DFT results

Crystal & Symmetry & System & Method & Remark & Surface energy [J m⁻²] & experiment \\
\hline
Ni2PAs(010) slab & C2/m, #12 & 5.2-Å-thick slab & r2SCAN & doubtful: it includes the strain energy of another functional's geometry & 1.22 & - \\
cubic InN(110) slab & - & 8.9-Å-thick slab & PBE+D4 & doubtful: it includes the strain energy of another functional's geometry & 1.57 & - \\
theta-Al2O3 & C2/m & (110) surface, 5.7 Å film & CHGNet 0.3.0 (machine-learned potential) & - & 1.16 & Al2O3 (phase not stated): mean surface energy = 0.905 J/m² (polycrystal) \\
eta-AuSn4(001) slab & Ccce, #68 & 13.1-Å-thick slab & PBE & - & 0.45 & - \\
BeSnAs2(11-20) slab & R3m, #160 & 6.0-Å-thick slab & BLYP+D3(BJ) & - & 1.00 & - \\
Zr2Ni2In(100) slab & P4/mbm, #127 & 10.7-Å-thick slab & MACE-MPA-0 (machine-learned potential) & - & 1.71 & - \\
BAlAsBi(11-20) slab & R3m, #160 & 3.9-Å-thick slab & PET-MAD-S 1.6 (machine-learned potential) & - & 0.63 & - \\
costibite CoSbS(010) slab & - & 9.7-Å-thick slab & PBEsol & - & 1.50 & - \\